Calculated properties

- MgCd2HgTe4 in Pm: DFT-LDA shortest Mg nearest-neighbour distance 2.759 Å, distance from magnesium to the furthest atom in its first coordination sphere 2.768 Å
- Rb2Mg8YLuSb8 in C2/m: GGA-PBEsol shortest Mg nearest-neighbour distance 2.789 Å, distance from magnesium to the furthest atom in its first coordination sphere 3.330 Å
- Mg2CdZnO4 in C2/m: GGA-PBEsol shortest Mg nearest-neighbour distance 2.169 Å, distance from magnesium to the furthest atom in its first coordination sphere 2.202 Å